First-principles data

Within r2SCAN, Ti3Fe [Cmcm] is found to have a ħω_p of 2.37 eV, a root-mean-square Fermi velocity of 1.68 ×10⁵ m/s, a product of electrical resistivity ρ and carrier mean free path λ of 16.2 ×10⁻¹⁶ Ω m², a plasma frequency along the direction where it is lowest of 1.54 eV, an ω_p,max of 3.44 eV and a ρλ product along the best axis of 8.47 ×10⁻¹⁶ Ω m².
tetragonal YZrRh2 [P4/mmm] was studied in r2SCAN, where its ħω_p equals 5.11 eV, its root-mean-square Fermi velocity equals 5.18 ×10⁵ m/s, its product of electrical resistivity ρ and carrier mean free path λ equals 10.4 ×10⁻¹⁶ Ω m², its plasma frequency along the direction where it is lowest equals 4.87 eV, its ω_p,max equals 5.54 eV and its ρλ product along the best axis equals 9.55 ×10⁻¹⁶ Ω m².
orthorhombic LaSiP [Cmcm] was studied in r2SCAN, where its ħω_p equals 4.14 eV, its root-mean-square Fermi velocity equals 8.36 ×10⁵ m/s, its product of electrical resistivity ρ and carrier mean free path λ equals 25.0 ×10⁻¹⁶ Ω m², its plasma frequency along the direction where it is lowest equals 0.77 eV, its ω_p,max equals 6.05 eV and its ρλ product along the best axis equals 12.2 ×10⁻¹⁶ Ω m².
Within r2SCAN, tetragonal Ni12CuZn3 [P4/mmm] is found to have a ħω_p of 5.07 eV, a root-mean-square Fermi velocity of 3.95 ×10⁵ m/s, a product of electrical resistivity ρ and carrier mean free path λ of 9.01 ×10⁻¹⁶ Ω m², a plasma frequency along the direction where it is lowest of 4.90 eV, an ω_p,max of 5.15 eV and a ρλ product along the best axis of 8.72 ×10⁻¹⁶ Ω m².
triclinic Sr4Hf3IrO12 [P-1] was studied in r2SCAN, where its ħω_p equals 0.40 eV, its root-mean-square Fermi velocity equals 1.00 ×10⁵ m/s, its product of electrical resistivity ρ and carrier mean free path λ equals 340 ×10⁻¹⁶ Ω m², its plasma frequency along the direction where it is lowest equals 0.29 eV, its ω_p,max equals 0.47 eV and its ρλ product along the best axis equals 252 ×10⁻¹⁶ Ω m².
Within r2SCAN, monoclinic Y2Ir2Si [C2/c] is found to have a ħω_p of 2.76 eV, a root-mean-square Fermi velocity of 2.86 ×10⁵ m/s, a product of electrical resistivity ρ and carrier mean free path λ of 20.6 ×10⁻¹⁶ Ω m², a plasma frequency along the direction where it is lowest of 2.20 eV, an ω_p,max of 3.51 eV and a ρλ product along the best axis of 14.0 ×10⁻¹⁶ Ω m².
tetragonal Sc2HfGa [P4/mmm] was studied in r2SCAN, where its ħω_p equals 3.86 eV, its root-mean-square Fermi velocity equals 3.76 ×10⁵ m/s, its product of electrical resistivity ρ and carrier mean free path λ equals 13.1 ×10⁻¹⁶ Ω m², its plasma frequency along the direction where it is lowest equals 2.76 eV, its ω_p,max equals 4.31 eV and its ρλ product along the best axis equals 10.8 ×10⁻¹⁶ Ω m².
Within r2SCAN, Mg2AgSn2 [Cmmm] is found to have a ħω_p of 7.65 eV, a root-mean-square Fermi velocity of 11.4 ×10⁵ m/s, a product of electrical resistivity ρ and carrier mean free path λ of 10.2 ×10⁻¹⁶ Ω m², a plasma frequency along the direction where it is lowest of 6.76 eV, an ω_p,max of 8.07 eV and a ρλ product along the best axis of 9.17 ×10⁻¹⁶ Ω m².
Within r2SCAN, Cu4CrSe4 [I-42m] is found to have a ħω_p of 1.64 eV, a root-mean-square Fermi velocity of 2.54 ×10⁵ m/s, a product of electrical resistivity ρ and carrier mean free path λ of 47.9 ×10⁻¹⁶ Ω m², a plasma frequency along the direction where it is lowest of 1.53 eV, an ω_p,max of 1.69 eV and a ρλ product along the best axis of 44.5 ×10⁻¹⁶ Ω m².
rhombohedral Pt4Au [R-3m] was studied in r2SCAN, where its ħω_p equals 6.61 eV, its root-mean-square Fermi velocity equals 4.04 ×10⁵ m/s, its product of electrical resistivity ρ and carrier mean free path λ equals 5.57 ×10⁻¹⁶ Ω m², its plasma frequency along the direction where it is lowest equals 5.30 eV, its ω_p,max equals 7.17 eV and its ρλ product along the best axis equals 4.66 ×10⁻¹⁶ Ω m².
rhombohedral La2SnTe [R-3m] was studied in r2SCAN+rVV10, where its ħω_p equals 1.46 eV, its root-mean-square Fermi velocity equals 4.27 ×10⁵ m/s, its product of electrical resistivity ρ and carrier mean free path λ equals 102 ×10⁻¹⁶ Ω m², its plasma frequency along the direction where it is lowest equals 1.30 eV, its ω_p,max equals 1.54 eV and its ρλ product along the best axis equals 92.6 ×10⁻¹⁶ Ω m².
monoclinic Ta12O29 [C2/m] was studied in r2SCAN, where its ħω_p equals 1.31 eV, its root-mean-square Fermi velocity equals 1.98 ×10⁵ m/s, its product of electrical resistivity ρ and carrier mean free path λ equals 65.1 ×10⁻¹⁶ Ω m², its plasma frequency along the direction where it is lowest equals 0.75 eV, its ω_p,max equals 1.85 eV and its ρλ product along the best axis equals 39.8 ×10⁻¹⁶ Ω m².
rhombohedral LaRh3Si7 [R-3c] was studied in r2SCAN, where its ħω_p equals 1.18 eV, its root-mean-square Fermi velocity equals 3.03 ×10⁵ m/s, its product of electrical resistivity ρ and carrier mean free path λ equals 113 ×10⁻¹⁶ Ω m², its plasma frequency along the direction where it is lowest equals 0.93 eV, its ω_p,max equals 1.29 eV and its ρλ product along the best axis equals 98.2 ×10⁻¹⁶ Ω m².
Within r2SCAN, rhombohedral Sc4PdZnAl2 [R-3m] is found to have a ħω_p of 3.23 eV, a root-mean-square Fermi velocity of 4.09 ×10⁵ m/s, a product of electrical resistivity ρ and carrier mean free path λ of 20.1 ×10⁻¹⁶ Ω m², a plasma frequency along the direction where it is lowest of 3.19 eV, an ω_p,max of 3.25 eV and a ρλ product along the best axis of 19.8 ×10⁻¹⁶ Ω m².
Within r2SCAN, orthorhombic Pd3Cu13 [Amm2] is found to have a ħω_p of 6.48 eV, a root-mean-square Fermi velocity of 8.23 ×10⁵ m/s, a product of electrical resistivity ρ and carrier mean free path λ of 9.97 ×10⁻¹⁶ Ω m², a plasma frequency along the direction where it is lowest of 6.19 eV, an ω_p,max of 6.88 eV and a ρλ product along the best axis of 9.11 ×10⁻¹⁶ Ω m².
orthorhombic CsTa2S4 [Pnnm] was studied in r2SCAN+rVV10, where its ħω_p equals 2.26 eV, its root-mean-square Fermi velocity equals 3.82 ×10⁵ m/s, its product of electrical resistivity ρ and carrier mean free path λ equals 37.1 ×10⁻¹⁶ Ω m², its plasma frequency along the direction where it is lowest equals 0.18 eV, its ω_p,max equals 2.85 eV and its ρλ product along the best axis equals 23.4 ×10⁻¹⁶ Ω m².